First-principles data

Within DFT (LDA), CrGe2Se3 [Immm] is found to have a density of states within about 0.4 eV of the Fermi level of 0.275 states/eV per atom, a spin polarisation near the Fermi level of 93.82 % and a largest spin moment on one atom of 3.963 μB. The point defect Ti_Hf (q = 0) in HfTi2N3 [P-3m1] (24-atom cell) was studied in DFT-PBEsol, where its density of states within about 0.4 eV of the Fermi level equals 0.379 states/eV per atom.